Nb3Cu2 in I4/mmm, No. 139 / r2SCAN / volume: 15.6 Å³ per atom
InGaPAs in P3m1 / MACE-MPA-0 (machine-learned potential) / volume: 25.3 Å³ per atom
NbVMo in P3m1, No. 156 / LDA / density of states within about 0.2 eV of the Fermi level: 1.032 states/eV per atom / mean Fermi velocity: 4.109 10⁵ m/s
thortveitite-type Sc2Ge2O7 in C2/m, No. 12, biaxially strained by -1.5% in the (100) plane / DD-RSH-CAM / calculated smallest direct gap: 8.118 eV
Ga3AlP2As2 in Fmm2, No. 42, applied [010]–[001] shear of +5.4% / WC / energy relative to the unstrained cell: 11.51 meV/atom / shear stress: 3.084 GPa
Na2HPS4 in P1, No. 1 / PET-MAD-S 1.6 (machine-learned potential) / bulk modulus: 15 GPa
IrRu in I4_1/amd, No. 141 / PBEsol / density of states within about 0.2 eV of the Fermi level: 0.916 states/eV per atom / mean Fermi velocity: 6.544 10⁵ m/s / Drude plasma energy (mean over directions): 9.730 eV / Drude plasma energy (in the basal plane): 9.865 eV / Drude plasma energy (along c): 9.455 eV / resistivity times mean free path, ρλ (mean over directions): 4.083 10⁻¹⁶ Ω m²
BeSiSb2 in I-42d, No. 122 / MS-B86bl / hole mass (harmonic mean over directions): 0.182 m_e
MgPbZnSe3 in P3m1, No. 156 / r2SCAN (remark: without LO-TO splitting) / highest zone-center phonon: 288 cm⁻¹
CoAu3 in R-3m, No. 166 / PBEsol / density of states within about 0.2 eV of the Fermi level: 0.850 states/eV per atom / mean Fermi velocity: 3.912 10⁵ m/s / spin polarisation near the Fermi level: -66.17 % / shear modulus (Hill average): 33.76 GPa / Young's modulus (Hill average): 95.24 GPa / elastic constant C11: 238.8 GPa
Sr2Ir in Fm-3m, No. 225 / PBEsol / density of states within about 0.4 eV of the Fermi level: 0.670 states/eV per atom
LaFBrI in R3m, No. 160 / rVV10 (remark: without LO-TO splitting) / highest zone-center phonon: 282 cm⁻¹
Sb2O2S in C2/c, No. 15 / PBEsol / electron effective mass: 0.40 electron masses
Pb4GeSn3 in P-43m, No. 215 / rev-vdW-DF2 / density of states within about 0.2 eV of the Fermi level: 0.188 states/eV per atom
RbLaTl2Br6 in R3, No. 146 / HSEsol / calculated band gap: 4.70 eV
LiSc2NbO6 in R3 / MACE-MPA-0 (machine-learned potential) / shear modulus (Hill average): 58.20 GPa / Young's modulus (Hill average): 144.2 GPa / elastic constant C11: 211.2 GPa / elastic constant C12: 83.64 GPa / elastic constant C13: 34.50 GPa / elastic constant C33: 136.7 GPa
Hf4PbGeAs6 in I-42m, No. 121 / r2SCAN / lowest optical phonon at the zone centre (negative if imaginary): 57.11 cm⁻¹
Pt3Ga in Pm-3m, No. 221, lattice fixed to that of Pt3Pb / PBEsol (remark: without LO-TO splitting) / highest zone-center phonon: 132 cm⁻¹
PtSSe in P3m1, No. 156, 6 GPa / r2SCAN+D3(BJ) (remark: without LO-TO splitting) / highest zone-center phonon: 341 cm⁻¹
ZrW3B4 in Pmm2, No. 25 / rev-vdW-DF2 / density of states within about 0.2 eV of the Fermi level: 0.342 states/eV per atom
BaSrPdO2Se in I4/mmm, No. 139 / vdW-DF3-opt1 / volume: 19.8 Å³ per atom
ZrIr2Cu in P4/mmm / PBEsol / resistivity times mean free path, ρλ (mean over directions): 10.69 10⁻¹⁶ Ω m² / resistivity times mean free path, ρλ (in the basal plane): 8.653 10⁻¹⁶ Ω m² / resistivity times mean free path, ρλ (along c): 20.17 10⁻¹⁶ Ω m² / Poisson's ratio (Hill average): 0.303 / longitudinal speed of sound in a polycrystal: 5.061 km/s / transverse speed of sound in a polycrystal: 2.688 km/s
LuCu2GaS4 in I-4, No. 82 / PBEsol / shear modulus (Hill average): 17.75 GPa / Young's modulus (Hill average): 49.59 GPa / elastic constant C11: 93.75 GPa / elastic constant C12: 69.52 GPa / elastic constant C13: 72.37 GPa
PtS in P4_2/mmc, No. 131 / PBEsol / bulk modulus: 149 GPa